According to MGGAC, BiCuO4 [Cmmm] has a N(E) within ~0.2 eV of EF of 0.393 states/eV per atom.

According to LDA+SOC, ordered TiTa2.5Nb0.5 [I4/mmm, #139] has a N(E) within ~0.2 eV of EF of 1.605 states/eV per atom.

According to PBEsol, TiPtNiZn [I-4m2, #119] ([100] axis strained uniaxially by -1.5%) (remark: doubtful: the average over energy may be far from the value at the Fermi level itself, and can even change the other way) has a N(E) within ~0.2 eV of EF of 0.652 states/eV per atom.

At the HISS level, TaVCSi [P-3m1, #164] shows a N(E) within ~0.2 eV of EF of 0.266 states/eV per atom.

According to r²SCAN, ZrNiSn [P63mc] has a N(E) within ~0.2 eV of EF of 0.217 states/eV per atom.

According to PBEsol, Ca2AuCu [Amm2, #38] has a N(E) within ~0.2 eV of EF of 0.537 states/eV per atom, a mean magnitude of the group velocity on the Fermi surface of 5.154 10⁵ m/s, a polycrystalline shear modulus in the Voigt-Reuss-Hill approximation of 21.37 GPa, a Young's modulus (Voigt–Reuss–Hill average) of 55.72 GPa, a polarization-averaged intraband plasma energy of 4.648 eV and a mean ρ0 × λ over crystal directions of 14.33 10⁻¹⁶ Ω m².

At the vdW-DF2 level, B20 nickel monosilicide ([001] axis strained uniaxially by +2.4%) shows a N(E) within ~0.2 eV of EF of 0.385 states/eV per atom, an energy difference ΔE with respect to the unstrained lattice of 1.084 meV/atom and a σ_uniaxial (tensile > 0) of 0.838 GPa.

At the LDA level, SrFe2Sb2 [P-3m1, #164] shows a N(E) within ~0.2 eV of EF of 0.780 states/eV per atom, a spin polarization ratio near the Fermi energy of -34.39 % and a highest spin magnetic moment among all atomic sites of 2.086 μB.

According to r²SCAN+SOC, AgAl4 [R-3m, #166] has a N(E) within ~0.2 eV of EF of 0.291 states/eV per atom.

According to vdW-DF3-opt1, Y2HfGa5 [I4mm, #107] has a N(E) within ~0.2 eV of EF of 0.488 states/eV per atom.

At the HSEsol level, Sc2ZrPd3 [P4/mmm] shows a N(E) within ~0.2 eV of EF of 0.669 states/eV per atom.

According to vdW-DF2, CaLaGa4 [Imm2, #44] has a N(E) within ~0.2 eV of EF of 0.527 states/eV per atom.

According to HSE06, ZrPtGa [P63/mmc, #194] (ε = +1.5% along [11-20], all other strain components zero) has a N(E) within ~0.2 eV of EF of 0.489 states/eV per atom, an energy difference ΔE with respect to the unstrained lattice of 3.722 meV/atom and a σ_uniaxial (tensile > 0) of 4.425 GPa.

At the LDA level, Mo6PtAl [Pm-3, #200] shows a N(E) within ~0.2 eV of EF of 0.653 states/eV per atom.

At the r²SCAN level, Ge2TeSe6 [C2/m, #12] shows a N(E) within ~0.2 eV of EF of 0.147 states/eV per atom.

According to r²SCAN-L, B2 NiMn [Pm-3m, #221] (ε = +4.5% along [111], all other strain components zero) has a N(E) within ~0.2 eV of EF of 0.707 states/eV per atom, a mean magnitude of the group velocity on the Fermi surface of 3.496 10⁵ m/s, a spin polarization ratio near the Fermi energy of -52.62 %, a highest spin magnetic moment among all atomic sites of 3.763 μB, an energy difference ΔE with respect to the unstrained lattice of 18.13 meV/atom and a σ_uniaxial (tensile > 0) of 11.00 GPa.